DFT results

rVV10 predicts that GeSnTe₂ [Pmn2₁] (-0.8% isotropic strain within the (010) plane) has a d_max from Te to its first coordination shell of 3.038 angstrom and a strain along the (010) plane normal of 0.310 %.
DFT-PBEsol predicts that Cu₄S₂SeTe [P-6m2] has a computed band gap of 0.00 eV.
DFT-PBE gives NiAs-type BaO [P6₃/mmc] (-0.5% isotropic strain within the (0001) plane) a strain along the (0001) plane normal of 0.187 %.
DFT-r2SCAN gives matlockite-type BaClF [P4/nmm] (remark: without LO-TO splitting) a maximum zone-center phonon frequency (no LO-TO splitting) of 286 cm⁻¹.
LAK gives C₃Nb₂Ta [P-3m1] a near-Fermi-level density of states (DOS, window half-width ≈ 0.2 eV) of 0.320 states/eV per atom.
PET-MAD-S 1.6 (machine-learned potential) gives BScSe₃ [I-4m2] (+3% isotropic strain within the (001) plane) an energy difference ΔE with respect to the unstrained lattice of 22.55 meV per atom and a half-trace of the in-plane stress tensor (compression negative) of 5.492 GPa.
DFT-r2SCAN predicts that AgInOS [P3m1] has a near-Fermi-level density of states (DOS, window half-width ≈ 0.2 eV) of 0.390 states/eV per atom and an average electron speed at the Fermi level of 2.811 10⁵ m/s.
DFT-PBEsol gives MgPbBi2 [P4/mmm] (+1.2% biaxial strain in the (001) plane) an a of 4.072 angstrom, a lattice constant c of 6.894 angstrom, a mass per unit volume of 9.436 g/cm^3, an average nearest-neighbor distance of 3.268 angstrom, a shortest Pb–neighbor distance in the first coordination shell of 3.427 angstrom and a d_max from Pb to its first coordination shell of 3.447 angstrom.
DFT-HSE06 gives Ge₃Hf₃N₈ [P-6] (under biaxial strain of +2% in the (0001) plane, other dimensions fixed) a computed band gap of 2.77 eV.
DFT-r2SCAN gives FeO₆SnSr₂ [P4/mmm] (remark: doubtful) a near-Fermi-level density of states (DOS, window half-width ≈ 0.2 eV) of 0.075 states/eV per atom and a spin polarization around the Fermi energy of 41.30 %.
DFT-PBE gives BaO₆SrTiZr [Pmmm] (-1.6% [010] uniaxial strain) an a of 4.130 angstrom, a lattice constant b of 5.678 angstrom, a lattice constant c of 5.802 angstrom, a mass per unit volume of 5.615 g/cm^3, an average nearest-neighbor distance of 2.170 angstrom and a shortest Sr–neighbor distance in the first coordination shell of 2.839 angstrom.
WC predicts that Cu₃InO₂ [Pmma] has a computed band gap of 0.00 eV.